MoRu2 [Cmcm, orthorhombic]
functional: DFT (r2SCAN)
formation energy per atom: 0.04 eV/atom

FeGaSi [Fddd, orthorhombic]
functional: DFT (r2SCAN)
formation energy per atom: -0.06 eV/atom

Cd4Se3S [P-43m]
functional: r2SCAN+rVV10
formation energy per atom: -0.74 eV/atom

Ir2LiOs [Imm2, orthorhombic]
functional: DFT (r2SCAN)
formation energy per atom: -0.03 eV/atom

SbTi5 [C2/m, monoclinic]
functional: DFT (r2SCAN)
formation energy per atom: -0.22 eV/atom

Li5N3Ni3 [P-62m, hexagonal]
functional: DFT (r2SCAN)
formation energy per atom: -0.41 eV/atom

Al5Cu6 [Cm, monoclinic]
functional: DFT (r2SCAN)
formation energy per atom: -0.11 eV/atom

Li2VF6 [P42/mnm]
functional: hybrid DFT (HSE06)
formation energy per atom: -3.14 eV/atom

MgBe2H6 [Ibam]
functional: r2SCAN+rVV10
formation energy per atom: -0.13 eV/atom

Ta2MoTc [Fm-3m]
functional: DFT (r2SCAN)
formation energy per atom: -0.39 eV/atom

Cd2Ge2PSb3 [C2, monoclinic]
functional: r2SCAN+rVV10
formation energy per atom: -0.01 eV/atom

BaEuNbNdO6 [P-1, triclinic]
functional: DFT (r2SCAN)
formation energy per atom: -3.28 eV/atom